Simulation summary

1. LaAgGeTe3 in P21/m, Br substituting for Te (next to 3 Ge and 2 La), 1 in 12: r2SCAN meta-GGA lattice constant a 8.786 Å, lattice constant b 4.304 Å, lattice constant c 9.728 Å, mean distance from the doped site to its 5 nearest neighbours 3.222 Å, change in volume per atom -1.114 %